DFT results

ScInN₂ (#99) by M06-SX => calculated smallest direct gap 1.999 eV
Li2SrGeSe2S2 (Fmm2) by EV93 => calculated smallest direct gap 2.261 eV
RbICl (#8) by HSE06 hybrid DFT => calculated smallest direct gap 3.047 eV
HfZrTiS₆ (#156), uniaxial strain ε = +0.75% along [112̄0] by HSE06+D3(BJ) (remark: doubtful) => calculated smallest direct gap 1.032 eV, energy relative to the unstrained cell 0.524 meV/atom, uniaxial stress, positive in tension 1.117 GPa
LaLu₃N₂Se₂F₂ (#8), -0.5% (010) biaxial strain by DFT (PBEsol) => calculated smallest direct gap 1.881 eV
SrCaMgPAs (#36), at a pressure of 1 GPa by EV93 => calculated smallest direct gap 1.534 eV
Zn₂SSe (#115) by PBEsol+U => calculated smallest direct gap 1.927 eV
Ag₂HgSnS₃Se (#8), uniaxial strain ε = -1% along [010] by PBE0-1/3 => calculated smallest direct gap 2.006 eV
Na₂CuSbS₄ (#121) by HSEsol => calculated smallest direct gap 1.923 eV
Mg2GeO4 (P-3m1) by r2SCAN meta-GGA => calculated smallest direct gap 4.300 eV [experiment: Mg2GeO4 (spinel, Fd-3m): optical gap 5.1 eV (film, spectroscopic ellipsometry)]
SrBi₂O₆ (#162) by DFT-LDA => calculated smallest direct gap 1.579 eV
Ba₂MgO₃ (#71) by r2SCAN meta-GGA => calculated smallest direct gap 2.522 eV
FeSeS (#31) by DFT (PBEsol) => calculated smallest direct gap 1.041 eV
Cs₂Ag₃H₅ (#12) by r2SCAN meta-GGA => calculated smallest direct gap 1.826 eV
InGa5Se5S (Cm), at 4 GPa by MS-B86bl => calculated smallest direct gap 1.258 eV
Rb₂HfFBr₅ (#107) by DD-RSH-CAM => calculated smallest direct gap 6.174 eV